Calculated properties

## HfB2 [P6/mmm], Mn on Hf's site
r²SCAN results
net Bader charge of manganese: 1.02 e
atomic magnetic moment of manganese: 3.69 μ_B
defect relaxation volume: -2.3 Å3
d_min(Mn-B): 2.49 Å
d_min(Mn-Hf): 3.12 Å

## molybdenum disilicide (MoSi2) [I4/mmm], cleavage fracture on a (001) plane decorated with Mn_Mo substitutional defects, C11b structure, 2.44 Mn per nm² or 1 per 4 primitive cells of the plane, neutral cell, cut between atomic planes 1.33 Å apart, with Si outermost on both sides, with Mn in the crystal before cleaving
r²SCAN results
net Bader charge of manganese: 0.14 e
d_min(Mn-Si): 2.567 Å
atomic magnetic moment of manganese: 1.19 μ_B
expansion perpendicular to the sheet: -0.06 Å